{"compound": "MgMnSe2", "space_group": "P-4m2, tetragonal", "system": "at 1 GPa", "method": "PBE+U", "largest local magnetic moment (spin contribution) [μ_B]": 4.514}
{"compound": "CoNiC2O6", "space_group": "R-3", "system": "-1.6% biaxial strain in the (10-10) plane", "method": "PBE", "largest local magnetic moment (spin contribution) [μ_B]": 2.560, "E(ε) − E(0) [meV/atom]": 3.529, "mean in-plane stress (negative in compression) [GPa]": -3.497}
{"compound": "Al7Cd3Co3", "space_group": "P6_3/mmc, hexagonal", "method": "PBE", "largest local magnetic moment (spin contribution) [μ_B]": 0.260}
{"compound": "O8Ti2VW", "space_group": "Pmmm, orthorhombic", "system": "in the unit cell of WNb2VO8", "method": "PBE", "remark": "doubtful", "largest local magnetic moment (spin contribution) [μ_B]": 1.326}
{"compound": "Cs2CoSe2", "space_group": "Ibam", "method": "PBE", "remark": "not the ground state", "largest local magnetic moment (spin contribution) [μ_B]": 2.264}
{"compound": "B3FMn5O9", "space_group": "Cm, monoclinic", "method": "r²SCAN", "largest local magnetic moment (spin contribution) [μ_B]": 4.590}
{"compound": "gadolinium scandate", "space_group": "P3m1, trigonal", "system": "in the unit cell of GdLuO3", "method": "PBEsol", "largest local magnetic moment (spin contribution) [μ_B]": 6.770}
{"compound": "Co3Li2NbO8", "space_group": "P6_3mc, hexagonal", "method": "r²SCAN", "largest local magnetic moment (spin contribution) [μ_B]": 0.000}
{"compound": "Ag2Co2Ge2O7", "space_group": "Ama2, orthorhombic", "method": "PBE+U", "largest local magnetic moment (spin contribution) [μ_B]": 2.680}
{"compound": "Mg3O6RhV", "space_group": "R-3c, rhombohedral", "method": "PBE+U", "largest local magnetic moment (spin contribution) [μ_B]": 1.950}
{"compound": "PdCo", "space_group": "P-3m1", "system": "-3% biaxial strain in the (0001) plane, other dimensions held", "method": "PBE", "remark": "not the ground state", "largest local magnetic moment (spin contribution) [μ_B]": 1.814, "mean in-plane stress (negative in compression) [GPa]": -15.41, "experimental value": "unstrained PdCo (phase not stated): ordered moment = 1.97 μB (for Co, neutron diffraction)"}
{"compound": "As4Co3Y3", "space_group": "I-43d, cubic", "method": "PBE", "largest local magnetic moment (spin contribution) [μ_B]": 0.600}
{"compound": "hexagonal gadolinium oxide", "system": "ε_biax = +1% in the (0001) plane", "method": "WC", "largest local magnetic moment (spin contribution) [μ_B]": 7.005}
{"compound": "vanadium(III) oxychloride", "system": "free-standing 2D crystal, in-plane ε_xx = ε_yy = +2%", "method": "r²SCAN", "largest local magnetic moment (spin contribution) [μ_B]": 1.882, "E(ε) − E(0) [meV/atom]": 7.234, "average in-plane stress σ_2D (+ tensile, − compressive) [N/m]": 2.932}
{"compound": "Cu2F7LiV", "space_group": "C2/c, monoclinic", "method": "r²SCAN", "largest local magnetic moment (spin contribution) [μ_B]": 1.800}
{"compound": "FeGeLu", "space_group": "Pnma, orthorhombic", "method": "PBE", "largest local magnetic moment (spin contribution) [μ_B]": 1.650}